According to PBEsol ΔSCF on r2SCAN+rVV10 geometries, a surface Ru atom (bonded to 2 H and 9 Ru, and to N of the adsorbate; 0.1 Å above the adsorbate-free surface's top heavy atom; one of 3 alike) beside adsorbed atomic N on Ru(0001), with a full layer of H in fcc hollows (coverage 0.99 per nm²) (remark: at best metastable, as a reacted form is lower; a bond of the surface opens) has a Ru 3d5/2 core-electron binding energy (CEBE) from EF on a scale anchored to one measured line of 279.91 eV and a ruthenium 3d5/2 core-electron binding energy shift (ΔCEBE) from the same level in the substrate of -0.08 eV.